Simulation summary

PdPt9Al6 (space group Pm), well-separated dopants
functional: HSE06 hybrid DFT
remark: doubtful: it includes the strain energy of another functional's geometry
energy change ΔE on forming the pair from isolated defects: -0.032 eV

Rb2I2Cl11F (space group P1), middle pair
functional: HSE06 hybrid DFT
remark: doubtful: it includes the strain energy of another functional's geometry
energy change ΔE on forming the pair from isolated defects: -0.022 eV

ScAg3As2O7N (space group Cm), near pair
functional: HSE06 hybrid DFT
remark: doubtful: the reference from which the result counts may be unsound
energy change ΔE on forming the pair from isolated defects: -0.209 eV

Pd9Te16N2 (space group P1), intermediate pair
functional: HISS
remark: doubtful: it includes the strain energy of another functional's geometry
energy change ΔE on forming the pair from isolated defects: -1.243 eV

Ag8PdZnAl2 (space group P4mm), middle pair
functional: HISS
remark: doubtful: it includes the strain energy of another functional's geometry
energy change ΔE on forming the pair from isolated defects: -0.200 eV

YHf5In8 (space group P4/mbm), well-separated dopants
functional: r²SCAN+SOC
remark: doubtful: it includes the strain energy of another functional's geometry
energy change ΔE on forming the pair from isolated defects: 0.008 eV

Sc9SbGe6 (space group P-31m), well-separated dopants
functional: HSE06 hybrid DFT
remark: doubtful: it includes the strain energy of another functional's geometry
energy change ΔE on forming the pair from isolated defects: 0.405 eV

Mg5NiRh5P (space group C2/m), intermediate pair
functional: PET-OMat-S (machine-learned potential)
energy change ΔE on forming the pair from isolated defects: 0.011 eV

Pd4Al7Co (space group Fd-3m), well-separated dopants
functional: MACE-MPA-0 (machine-learned potential)
energy change ΔE on forming the pair from isolated defects: -0.009 eV

Bi2Fe4SO8 (space group Pm), well-separated dopants
functional: DFT (PBEsol)
remark: not the ground state; doubtful
energy change ΔE on forming the pair from isolated defects: -1.836 eV

Pt7SbS8 (space group C2), near pair
functional: HSE06 hybrid DFT
remark: doubtful: it includes the strain energy of another functional's geometry
energy change ΔE on forming the pair from isolated defects: -1.720 eV

Ga13Pb2As12Sb3 (space group Cm), close pair
functional: r2SCAN meta-GGA
remark: doubtful: it includes the strain energy of another functional's geometry
energy change ΔE on forming the pair from isolated defects: -0.047 eV